Simulation summary

Crystal  Space group  Case  measured  Method  Remark  Result
CaYAgSe₃  Cmcm  -  -  HISS+SOC  -  calculated min. direct gap 2.668 eV
Sr₂In₂O₅  I4̄2m  with the lattice vectors of Ba₂In₂O₅  -  DSH  -  calculated min. direct gap 4.181 eV
TlGaAlP₃  P3m1  with the lattice vectors of InGaAlP₃  -  M06-2X  -  calculated min. direct gap 3.866 eV
AuC₂N₃  Cmcm  under biaxial strain of +2.4% in the (001) plane, other dimensions fixed  -  evGW@r²SCAN  -  calculated min. direct gap 5.128 eV
BAl₄As₄Sb  I4̄m2  shear strain of +1.5% between the [100] and [001] directions  -  DFT-HSE06  -  calculated min. direct gap 1.059 eV; strain energy per atom 0.853 meV/atom; stress in shear 0.824 GPa
Al₆N₅As  P31m  -  -  DFT-HSE06  -  calculated min. direct gap 4.011 eV
RaMgBiH  P3m1  -  -  DFT-HSE06  -  calculated min. direct gap 2.139 eV; mh* (harmonic average over directions) 0.306 m0
2H-AlN  -  -  band gap 6.28 eV  LDA (VWN)  -  calculated min. direct gap 4.275 eV
Ca3As2P  P-62m  +1.5% uniaxial strain along [0001]  -  r²SCAN+D3(BJ)  doubtful: the gap is so narrow that the bands may be crossed or inverted  calculated min. direct gap 1.193 eV
In₂Ga₂AlSb₅  R3m  -  -  HSE12  -  calculated min. direct gap 0.546 eV
LaTeBr  P4/nmm  -  -  DFT-PBEsol  -  calculated min. direct gap 0.328 eV
Ga₂SSe₂  Imm2  -  -  MN12-SX  -  calculated min. direct gap 2.487 eV